DFT results

Task: estimate the r²SCAN result for Nb5Pt3 [Pmn21].
Answer: calculated energy gap 0.0 eV

Q: What does r2SCAN+rVV10 give for Na2Te2Zn [Ibam]?
A: The magnetization M is 0.0 μB/atom.

Q: What does a learned potential, on a structure that the potential relaxed and DFT didn't give for ZnBe4SeS4 [Imm2]?
A: The MLIP-relaxed volume (no DFT relaxation) is 15.68 Å³/atom, the MLIP formation energy (MLIP-relaxed structure, no DFT relaxation) is -1.179 eV/atom and the MLIP energy above competing phases (MLIP-relaxed structure, no DFT relaxation) is 57 meV/atom.

Q: What does r²SCAN give for lead metagermanate [R-3]?
A: The electron effective mass m* is 0.85 m₀.

Q: What does HSE06 give for BeSiF6 [Imm2]?
A: The calculated smallest direct gap is 9.60 eV.

Task: estimate the DD-r2SCANH with spin-orbit coupling result for BiBr6NaRb2 [Fm-3m].
Answer: calculated energy gap 4.3 eV

Task: estimate the anisotropic Eliashberg theory in r2SCAN result for Pb2RuZr6 [P-62m].
Answer: superconducting transition temperature from anisotropic Eliashberg theory with the r2SCAN functional 7.2 K

Task: estimate the r²SCAN result for Be3Li2Si [R-3m].
Answer: ΔEf 0.0 eV/atom

Task: estimate the r²SCAN result for Ba8O14Zr3 [P2/c].
Answer: V/N 18 Å³/atom

Task: estimate the r²SCAN result for Ba2CaO6Se [Fm-3m].
Answer: magnetization M 0.0 μB/atom

Task: estimate the r2SCAN+D4 result for Cl4CuSb [I4_1/a].
Answer: calculated energy gap 1.5 eV

Task: estimate the G0W0 with spin-orbit coupling result for ordered Cs0.6Rb0.2K0.2I [R3m].
Answer: calculated energy gap 5.9 eV

Q: What does r2SCAN+rVV10 with independent particles and HSE06's gap, at long wavelengths give for 2H delafossite cuprous aluminate?
A: The long-wavelength birefringence in the independent-particle approximation is 0.290 and the long-wavelength refractive index (IPA) is 2.15.

Task: estimate the r²SCAN result for MgZn2-type Tc2Th.
Answer: spin polarization of the current (negative for minority spin) 0.0 %, smallest principal value of the plasma frequency tensor 2.64 eV, ħω_p (largest principal component) 4.20 eV, ρ0λ 14.0 10⁻¹⁶ Ω m², product of bulk resistivity and mean free path along the most favourable axis 11.5 10⁻¹⁶ Ω m² and ρλ along the worst axis 25.3 10⁻¹⁶ Ω m²

Task: estimate the r2SCAN+rVV10 result for CrLiO4Rb [P31c].
Answer: density ρ 3.10 g cm⁻³, energy above the convex hull of competing phases -5 meV/atom and crystal binding energy relative to isolated atoms 4.69 eV/atom

Task: estimate the r2SCAN, of the electrons alone, at long wavelengths result for LiBiCl4 [P2/c].
Answer: refractive index anisotropy (Δn) 0.131 and optical refractive index 1.962

Task: estimate the r²SCAN result for AlSiSr [P-6m2].
Answer: V/N 25 Å³/atom

Task: estimate the r²SCAN result for AlO4RbTi [Pna2_1].
Answer: V/N 17 Å³/atom

Task: estimate the r²SCAN result for Be2Cu3H [I-4m2].
Answer: density ρ 6.45 g cm⁻³, crystal binding energy relative to isolated atoms 3.58 eV/atom and density of states at the Fermi energy 0.164 per eV per atom

Task: estimate the r²SCAN result for NbNd3O7 [C222_1].
Answer: ΔEf -3.5 eV/atom

Task: estimate the HSE06 result for Bi2LiO6Sb [R3] (remark: without LO-TO splitting).
Answer: highest Γ-point phonon frequency 675 cm^-1

Task: estimate the r²SCAN result for NiAs-type vanadium phosphide [P6_3/mmc].
Answer: magnetization M 0.0 μB/atom

Task: estimate the HSE06 with spin-orbit coupling result for TlSnTeCl [R3m].
Answer: energy gap Eg from the HSE06 hybrid functional with spin–orbit interaction 0.91 eV, HSE06 spin splitting at the valence band maximum 237 meV, HSE06 Rashba coefficient αR at the VBM 1.82 eV Å, proportion of spin along one axis at the top of the valence band (HSE06 functional) 50 %, overall proportion of VBM spin polarization along one axis from HSE06 50 % and conduction-band-edge spin splitting calculated with HSE06 4 meV

Task: estimate the HSE06 result for ordered K0.5Na0.5CaCO3F [P-3m1].
Answer: calculated energy gap 5.7 eV